Ru2Mo5 (C2/m) by r²SCAN -> DOS within ~0.2 eV of E_F 0.850 states/eV per atom
Al2Co5V (R-3m) by r²SCAN (remark: doubtful) -> DOS within ~0.2 eV of E_F 0.663 states/eV per atom, spin polarisation in the vicinity of the Fermi level -8.34 %, largest atomic spin magnetic moment 2.091 μ_B
Ni3Pt3Co2 (Pm) by r²SCAN -> DOS within ~0.2 eV of E_F 0.825 states/eV per atom, spin polarisation in the vicinity of the Fermi level -70.18 %, largest atomic spin magnetic moment 2.127 μ_B
In2Zr6N (P4/mmm), uniaxial [110] strain of -1% by BEEF-vdW -> DOS within ~0.2 eV of E_F 1.013 states/eV per atom